Simulation summary

Calculations on an ordered Hf<sub>0.5</sub>Ti<sub>0.5</sub>O<sub>2</sub>(001) slab (space group P2/c, monoclinic) (7.6 Å film) with WC yield a conduction band minimum below the vacuum level of 3.57 eV. Experiment gives NaCl (Fm-3m) an electron affinity of 0.5 eV (single crystal, from Ag vacuum threshold minus Ag contact barrier, internal photoemission threshold). Calculations on the (110) surface of rock-salt NaCl (space group Fm-3m) (8.1 Å film) with PBE+D3(BJ) yield a conduction band minimum below the vacuum level of 2.05 eV. Calculations on a HgCd<sub>2</sub>STe<sub>2</sub>(010) slab (space group Imm2, orthorhombic) (8.9 Å film) with r2SCAN yield a conduction band minimum below the vacuum level of 4.49 eV. With HSEsol, we obtain for an AlInO<sub>3</sub>(11-20) slab (space group R3m, rhombohedral) (9.8 Å film) a conduction band minimum below the vacuum level of 4.02 eV. Measurements on AgCl (Fm-3m) find an electron affinity of 3 eV. Calculations on a B1 AgCl(110) slab (21.2 Å film) with HSE06 yield a conduction band minimum below the vacuum level of 4.02 eV. With SCAN, we obtain for an isolated sheet of CdCl<sub>2</sub> (space group R-3m, rhombohedral) (1 layer) a conduction band minimum below the vacuum level of 3.76 eV. With PBEsol, we obtain for a matlockite-type PbFBr(100) slab (10.4 Å film) a conduction band minimum below the vacuum level of 3.36 eV. Experimentally, SnTe (cubic, Fm-3m) has an electron affinity of 4.5 eV (298 K). Calculations on a rock-salt SnTe(001) slab (space group Fm-3m, cubic) (9.4 Å film) with PBEsol yield a conduction band minimum below the vacuum level of 3.91 eV.